amorphous Si2N2O with 1.7 NH2, 3.4 OH and 3.4 NH per nm², reaction O-H* + MoF6 → O-MoF5* + HF, 1.18 nm² cell, gas at 10 Pa; transition-state theory on r²SCAN+rVV10 (remark: this method missed its lab check on sticking probabilities; its edge-sharing tetrahedra may be unusually reactive; one patch of a glass that a learned potential made; the slab has a lower form); log10 of the reverse rate constant in s⁻¹ (250 °C) 5.2; log10 of the reaction probability per collision (250 °C) -0.6
bare Mo(110), reaction SiH3(NiPr2) → SiH2(NiPr2)* + H* (SiH3(NiPr2) = (diisopropylamino)silane) at a full inhibitor layer of butanethiol (bound by BuSH → C4H9S* + ½ H2; 5.9 per nm²), less one molecule per cell,, 1.54 nm² cell, gas at 10 Pa; transition-state theory on rev-vdW-DF2//r²SCAN+rVV10 (remark: not checked against measurements; from a constrained structure, not a true saddle; other bonds change too; the top may be a constrained point on the way into the layer; with estimated vibrations); log10 of the reverse rate constant in s⁻¹ (250 °C) -0.1
a-HfO2 with a surface OH coverage of 6.7 per nm², reaction [C4H9S]* + MoO2Cl2 → Cl* + [C4H9S]MoO2Cl at a full inhibitor layer of butanethiol (bound by BuSH + OH* → C4H9S* + H2O; 3.3 per nm²), supercell area 1.19 nm², p_gas = 10 Pa; transition-state theory on rev-vdW-DF2//r²SCAN+rVV10 (remark: not checked against measurements; from a constrained structure, not a true saddle; in the adsorbed product the ligand only bridges to the surface; one patch of a glass that a learned potential made; the constraint may raise the top; the products lie above the transition state; with estimated vibrations); log10 of the reverse rate constant in s⁻¹ (400 °C) 12.7
bare TiSi2 (C54) (001), reaction MoCp2H2 → MoH(C5H5)2* + H* (MoCp2H2 = bis(cyclopentadienyl)dihydridomolybdenum), supercell area 1.57 nm², p_gas = 10 Pa; transition-state theory on r²SCAN+rVV10 (remark: this method missed its lab check on sticking probabilities; a higher saddle may lie on the way; a structure isn't fully relaxed; the slab has a lower form); log10 of the reverse rate constant in s⁻¹ (250 °C) 9.6
clean ruthenium (0001) surface, reaction [C4H10O3P]H* + Hf(NMe2)4 → [C4H10O3P]Hf(NMe2)3* + HNMe2 (Hf(NMe2)4 = tetrakis(dimethylamido)hafnium) at a full inhibitor layer of butylphosphonic acid (bound by BuPO3H2 → PC4H10O3* + ½ H2; 5.7 per nm²), less one molecule per cell,, supercell area 1.57 nm², p_gas = 10 Pa; transition-state theory on optB88-vdW//r²SCAN+rVV10 (remark: not checked against measurements; a chelated product may be lower; a lower path may exist; a product has no bond to the surface, and might desorb; an inhibitor lifts off the surface, over an unknown barrier; from a constrained structure, not a true saddle; the reference layer relaxed to a lower form; with estimated vibrations); log10 of the reverse rate constant in s⁻¹ (250 °C) 0.7
amorphous Si3N4 film surface with NH2 and NH site densities of 4.3 and 4.3 nm⁻², respectively, reaction N-H* + SiCl4 → N-SiCl3* + HCl, supercell area 1.16 nm², p_gas = 10 Pa; transition-state theory on ωB97M-V//r²SCAN+rVV10 (remark: r2SCAN+rVV10 missed its lab check on sticking probabilities; its edge-sharing tetrahedra may be unusually reactive; one patch of a glass that a learned potential made; the adsorbed by-product has given its proton to another atom; the slab has a lower form); log10 of the reverse rate constant in s⁻¹ (250 °C) -1.9
amorphous Ta2O5 with 4.7 OH per nm², reaction [C2H5O]* + HfCl4 → Cl* + [C2H5O]HfCl3 at a full inhibitor layer of ethanol (bound by EtOH + OH* → C2H5O* + H2O; 4.7 per nm²), 1.27 nm² cell, gas at 10 Pa; transition-state theory on rev-vdW-DF2//r²SCAN+rVV10 (remark: not checked against measurements; from a constrained structure, not a true saddle; in the adsorbed product the ligand only bridges to the surface; one patch of a glass that a learned potential made; the products lie above the transition state; the slab has a lower form; the top may be a constrained point on the way into the layer; with estimated vibrations); log10 of the reverse rate constant in s⁻¹ (250 °C) 3.7
clean copper (111) surface, reaction HexSH → C6H13S* + H* (by S-H scission; HexSH = hexanethiol), supercell area 0.88 nm², p_gas = 10 Pa; transition-state theory on r²SCAN+rVV10 (remark: this method missed its lab check on sticking probabilities); log10 of the reverse rate constant in s⁻¹ (250 °C) 2.6; log10 of the reaction probability per collision (250 °C) 0.0